Formula  Symmetry  System  Functional  Electronic density of states near the Fermi level (within about 0.4 eV) [states/eV per atom]
Sn4Si4C3Ge5  P1  Bi substituting for Ge (site 1 of 5), 1 in 10  GGA-PBEsol  0.170